First-principles data

DFT-PBEsol gives W₃Nb₄ [R-3m, #166] a volume of 16.5 Å3/atom.
DFT-PBEsol predicts that a (100)-cut slab of strontium dioxide (about 10 Å thick) has an ionization potential of 4.04 eV.
WC gives cubic palladium diselenide a D(E) averaged from about 0.4 eV below to about 0.4 eV above EF of 0.593 states/eV per atom.
DFT-HSE06 gives Ag substituting for Cu in CsCuBr3 [C2221] (1 in 8) an energy of substitution of 0.19 eV.
PET-OMat-S (machine-learned potential) gives neutral H in an interstitial position in Au₄Ni₃ [I4/mmm, #139] (35-atom cell, Ni-rich) a defect formation enthalpy ΔHf of -0.05 eV.
r2SCAN+D3(BJ) gives neutral S on the Te site (site 4 of 4) in Hf₄SSe₃Te₄ [Pm, #6] (24-atom cell) a mean radial displacement of the defect's first coordination shell (positive outward) of -0.083 angstrom and a greatest distance moved by any host atom of 0.093 angstrom.
PBEsol0 gives a Ba-for-Y substitution in orthorhombic perovskite lanthanum yttriate (25% Ba) a calculated width of the largest electronic gap close to EF of 3.121 eV, a calculated gap between the highest occupied and lowest unoccupied levels of 3.011 eV, a total magnetization of the cell of 1 μ_B and a largest single-site spin moment (m_max) of 0.477 μ_B.
r2SCAN+SOC gives SnPtTe(100) surface [Pca2₁, #29] (9.7 Å film) an E_vac − EF of 4.60 eV.
HISS predicts that a neutral Au vacancy (site 2 of 4) in Au₉MnMg₂ [P4/mmm, #123] (24-atom cell) has a D(E) averaged from about 0.4 eV below to about 0.4 eV above EF of 0.225 states/eV per atom, a spin polarization near the Fermi level of -4.68 %, a total magnetization of the cell of 9.747 μ_B and a largest single-site spin moment (m_max) of 4.702 μ_B.
DFT-PBEsol gives Ir5CuAl4 [P4/mmm] a volume of 13.2 Å3/atom.
r2SCAN+D3(BJ) gives LiRbGeF₆(11-20) surface [P312, #149] (5.2 Å film) an EA of 2.24 eV.
HISS gives a Nb-for-Si substitution in A15 trichromium silicide (1 in 8) a D(E) averaged from about 0.4 eV below to about 0.4 eV above EF of 0.458 states/eV per atom.
r2SCAN+SOC gives a neutral Zn vacancy in ZnCuPt₂ [R-3m, #166] (36-atom cell) a D(E) averaged from about 0.4 eV below to about 0.4 eV above EF of 0.463 states/eV per atom.
DFT-HSE06 predicts that a Te-for-Cl substitution in NbRb₂Cl₆ [Fm-3m, #225] (1 in 24) (remark: doubtful: the cells may be in different spin or electronic states, so their differences needn't come from the stated change) has an energy of substitution of 1.16 eV.
v2-sregTM gives Ni₃Cr [P4/mmm, #123] a D(E) averaged from about 0.4 eV below to about 0.4 eV above EF of 1.417 states/eV per atom.
DFT-HSE06 gives the (110) surface of B19 TiPt [Pmma] (7.1 Å film) a D(E) averaged from about 0.2 eV below to about 0.2 eV above EF of 0.498 states/eV per atom.